First-principles data

According to r2SCAN, InP (F-43m) with 6.25% of the In atoms replaced by Sc (1.2×10²¹ cm⁻³) (non-SOC calculation, ordered array of charge-neutral dopants, undoped r2SCAN+rVV10 cell parameters) (remark: not checked against measurements) has an Ω_cell × rms electron–dopant matrix element Mkk′ for k and k′ 1.07 Å⁻¹ apart at 0.81 eV from the band edge of 77 eV Å³. At the r2SCAN level, P-4m2 GaAlAs2 with 3.4×10²⁰ Te atoms/cm³ occupying 1.56% of the As positions (ordered alloy, neutral dopants in a periodic supercell, undoped r2SCAN lattice parameters, without SOC) (remark: not checked against measurements) shows an Ω_cell × rms electron–dopant matrix element Mkk′ for k and k′ 1.11 Å⁻¹ apart at 0.00 eV from the band edge of 17 eV Å³. According to LAK on r2SCAN geometries, wurtzite CdSe (P6₃mc) with an Cl-for-Se substitution of 6.25%, 1.1×10²¹ per cm³ (non-SOC calculation, ordered array of charge-neutral dopants, undoped r2SCAN+rVV10 cell parameters) (remark: not checked against measurements) has an Ω_cell × rms electron–dopant matrix element Mkk′ for k and k′ 0.45 Å⁻¹ apart at 0.98 eV from the band edge of 79 eV Å³. At the LAK on r2SCAN geometries level, cubic SrTiO3 (Pm-3m) with Ce at 6.25% of the Ti positions and a dopant density of 1.0 × 10²¹ /cm³ (neutral dopants in a periodic supercell, undoped r2SCAN lattice parameters, without SOC) (remark: not checked against measurements; forms that distort the whole host were lower) shows an Ω_cell × rms electron–dopant matrix element Mkk′ for k and k′ 0.80 Å⁻¹ apart at 0.09 eV from the band edge of 120 eV Å³. According to TASK on r2SCAN geometries, InGaZnO4 (space group R3m) with 4% W substitution on the In sublattice (4.9×10²⁰ cm⁻³) (Ga, Zn in separate layers, ordered array of neutral dopants, undoped-host r2SCAN cell, site point group 3m, SOC off) (remark: not checked against measurements; dopant states pin the Fermi level, so the carrier count is an estimate) has an Ω_cell × rms electron–dopant matrix element Mkk′ for k and k′ 0.50 Å⁻¹ apart at 0.80 eV from the band edge of 79 eV Å³. At the LAK on r2SCAN+rVV10 geometries level, 2H-WS2 (P63/mmc) doped on the S site to Te/(Te + S) = 6.25% (2.3×10²¹ cm⁻³) (layered bulk, neutral dopants in a periodic supercell, undoped r2SCAN+rVV10 lattice parameters, without SOC) (remark: not checked against measurements) shows an Ω_cell × rms electron–dopant matrix element Mkk′ for k and k′ 1.14 Å⁻¹ apart at 0.01 eV from the band edge of 15 eV Å³. According to TASK on r2SCAN geometries, wurtzite CdS (P63mc) with I on 6.25% of the S sites (1.2×10²¹ cm⁻³) (periodic array of neutral dopants, at the undoped r2SCAN+rVV10 lattice, no spin-orbit coupling) (remark: not checked against measurements) has an Ω_cell × rms electron–dopant matrix element Mkk′ for k and k′ 0.47 Å⁻¹ apart at 0.85 eV from the band edge of 88 eV Å³. According to LAK on r2SCAN+rVV10 geometries, Br-substituted 2H-WSe2 (P63/mmc, 2.08% of Se replaced, N_Br = 6.7×10²⁰ cm⁻³) (layered bulk, neutral dopants in a periodic supercell, undoped r2SCAN+rVV10 lattice parameters, without SOC) (remark: not checked against measurements) has an Ω_cell × rms electron–dopant matrix element Mkk′ for k and k′ 0.64 Å⁻¹ apart at 0.01 eV from the band edge of 47 eV Å³. At the LAK on r2SCAN geometries level, Cl:CdS in the wurtzite (P6₃mc) structure at [Cl] = 2.8×10²⁰ cm⁻³, i.e. 1.39% of the S sites (non-SOC calculation, ordered array of charge-neutral dopants, undoped r2SCAN+rVV10 cell parameters) (remark: not checked against measurements) shows an Ω_cell × rms electron–dopant matrix element Mkk′ for k and k′ 0.31 Å⁻¹ apart at 0.46 eV from the band edge of 170 eV Å³. According to r2SCAN, InSb (space group F-43m) doped with 2.3×10²⁰ cm⁻³ Te occupying 1.56% of the Sb sublattice (non-SOC calculation, ordered array of charge-neutral dopants, undoped r2SCAN+rVV10 cell parameters) (remark: not checked against measurements) has an Ω_cell × rms electron–dopant matrix element Mkk′ for k and k′ 0.83 Å⁻¹ apart at 0.75 eV from the band edge of 100 eV Å³. At the r2SCAN level, silicon-doped cubic SrTiO3 (space group Pm-3m), 3.7% Ti-site substitution, 6.2×10²⁰ cm⁻³ (neutral dopants in a periodic supercell, undoped r2SCAN lattice parameters, without SOC) (remark: not checked against measurements) shows an Ω_cell × rms electron–dopant matrix element Mkk′ for k and k′ 0.54 Å⁻¹ apart at 0.04 eV from the band edge of 31 eV Å³. At the r2SCAN level, ZnSe (F-43m) with Cl on 3.12% of the Se sites (6.9×10²⁰ cm⁻³) (periodic array of neutral dopants, at the undoped r2SCAN lattice, no spin-orbit coupling) (remark: not checked against measurements) shows an Ω_cell × rms electron–dopant matrix element Mkk′ for k and k′ 0.55 Å⁻¹ apart at 1.38 eV from the band edge of 20 eV Å³. According to HSE06 on r2SCAN geometries, O-doped 4H-SiC (P6₃mc, 1.3×10²¹ cm⁻³, 2.78% of Si sites substituted) (neutral dopants in a periodic cell, on a hexagonal site adjacent to 4 C, pure-host r2SCAN lattice, site symmetry m, spin-orbit coupling excluded) (remark: not checked against measurements; another form is close in energy, and other methods may prefer it) has an Ω_cell × rms electron–dopant matrix element Mkk′ for k and k′ 0.79 Å⁻¹ apart at 0.40 eV from the band edge of 54 eV Å³. At the HSE06 on r2SCAN geometries level, GaP (F-43m) with 6.25% of the P atoms replaced by Te (1.5×10²¹ cm⁻³) (neutral dopants in a periodic supercell, undoped r2SCAN lattice parameters, without SOC) (remark: not checked against measurements) shows an Ω_cell × rms electron–dopant matrix element Mkk′ for k and k′ 1.15 Å⁻¹ apart at 0.03 eV from the band edge of 100 eV Å³. According to r2SCAN, AlN:O (P6_3mc, N_O = 6.7×10²⁰ cm⁻³, substitutional on 1.39% of the N sublattice) (neutral dopants in a periodic supercell, undoped r2SCAN lattice parameters, without SOC) (remark: not checked against measurements) has an Ω_cell × rms electron–dopant matrix element Mkk′ for k and k′ 0.42 Å⁻¹ apart at 0.50 eV from the band edge of 250 eV Å³. According to TASK on r2SCAN geometries, BAs (space group F-43m) doped with 5.7×10²⁰ cm⁻³ Si occupying 1.56% of the B sublattice (neutral dopants in a periodic supercell, undoped r2SCAN lattice parameters, without SOC) (remark: not checked against measurements) has an Ω_cell × rms electron–dopant matrix element Mkk′ for k and k′ 0.66 Å⁻¹ apart at 0.01 eV from the band edge of 30 eV Å³.